formula	space group	system	functional	remark	result
tetragonal Sn₂PtSrSi	I4mm, No. 107	-	r2SCAN	-	elastic stiffness c33 126.7 GPa; elastic stiffness c44 40.87 GPa; Voigt-Reuss-Hill Poisson ratio ν_VRH 0.300; polycrystalline P-wave velocity 4.032 km/s; transverse sound velocity v_t of the polycrystalline aggregate 2.154 km/s; θ_D from the mean sound velocity 250.4 K
orthorhombic W₃RuO₈	Immm, No. 71	-	r2SCAN	-	electronic DOS in a window of about ±0.4 eV centered on the Fermi energy 0.407 states/eV per atom; highest phonon frequency at q = 0 for the cell used in the calculation 870.4 cm-1
rhombohedral SnSc₂N	R3̄m, No. 166	-	SevenNet-0 (machine-learned potential)	-	B_0 137 GPa
trigonal Pt₂Se₃Te	P3m1, No. 156	+2% [11̄00] uniaxial strain	rVV10	-	frequency of the lowest Γ-point optical mode (negative values denote imaginary frequencies) 33.06 cm-1
tetragonal ZnCN₂	I4̄m2, No. 119	-	PET-OMat-S (machine-learned potential)	without LO-TO splitting	highest phonon wavenumber at q = 0 (without LO–TO splitting) 2082 cm-1
trigonal Ac₂O₂Se	P3̄m1, No. 164	-	r2SCAN	-	lattice constant a 4.243 Å; unit-cell parameter c 7.423 Å; ρ 8.106 g cm⁻³; mean distance to the closest neighbouring atom 2.646 Å; mean bond length at the Ac site for 4-fold coordination 2.528 Å
monoclinic GaAl₃As₂BiSb	Cm, No. 8	-	LAK	doubtful: it includes the strain energy of another functional's geometry	energy relative to the composition-weighted average of GaAl₃As₂Sb₂ and GaAl₃As₂Bi₂ in their Cm forms 3.812 meV/atom
tetragonal Zn₃Ag	I4/mmm, No. 139	-	HSE06	-	electronic DOS in a window of about ±0.2 eV centered on the Fermi energy 0.264 states/eV per atom
cubic W₅Nb₃	Im3̄m, No. 229	-	PET-OMAD-S (machine-learned potential)	-	polycrystalline P-wave velocity 4.776 km/s; transverse sound velocity v_t of the polycrystalline aggregate 2.323 km/s; θ_D from the mean sound velocity 306.4 K
hexagonal Cu₃Ni₂Al	P6/mmm, No. 191	-	r2SCAN+rVV10	-	mean atomic volume 12.4 Å^3/atom
rhombohedral NaIF₆	R3̄, No. 148	-	SevenNet-0 (machine-learned potential)	doubtful: it relaxed to a cell whose proportions differ from the given one's by over 8%	mean atomic volume 15.8 Å^3/atom
HfPt6Ga	P4/mmm	-	HSE06	doubtful: it includes the strain energy of another functional's geometry	formation energy per atom -0.94 eV per atom
Mg4Pt3AuGa2	C2	-	PET-OMAD-S (machine-learned potential)	-	frequency of the lowest Γ-point optical mode (negative values denote imaginary frequencies) 48.86 cm-1
Ba3CaFeRuO9	P3m1	-	v2-sregTM	-	magnetic moment per atom 0.39 Bohr magnetons per atom
rhombohedral W₂Sr₂BaO₉	R3m, No. 160	-	PBEsol	doubtful: the cell and its end members may not have kept one structure	energy relative to the composition-weighted average of Ba₃W₂O₉ and Sr₃W₂O₉ in their R3̄m forms 3.471 meV/atom
tetragonal SnHgK₂Se₄	I4̄2m, No. 121	+3% (001) biaxial strain, out-of-plane dimension fixed	r2SCAN+rVV10	-	theoretical smallest direct gap 1.979 eV